First-principles data

At the r²SCAN level, Cu4Ho3Sn4 (C2/m) shows a 400–700 nm absorption cross section per volume of a sphere in water in the small-particle limit of 12 μm²/μm³ and a 700–1350 nm absorption cross section per volume of a sphere in water in the small-particle limit of 4.8 μm²/μm³.

At the r²SCAN level, Cu3Ge4PtSr2 (P-4m2) shows a 400–700 nm absorption cross section per volume of a sphere in water in the small-particle limit of 30 μm²/μm³ and a 700–1350 nm absorption cross section per volume of a sphere in water in the small-particle limit of 4.5 μm²/μm³.

According to r²SCAN, C2GaTi3 MAX phase has a 400–700 nm absorption cross section per volume of a sphere in water in the small-particle limit of 13 μm²/μm³ and a 700–1350 nm absorption cross section per volume of a sphere in water in the small-particle limit of 5.5 μm²/μm³.

According to r²SCAN, CuFePt2 (R-3m) has a 400–700 nm absorption cross section per volume of a sphere in water in the small-particle limit of 15 μm²/μm³ and a 700–1350 nm absorption cross section per volume of a sphere in water in the small-particle limit of 3.5 μm²/μm³.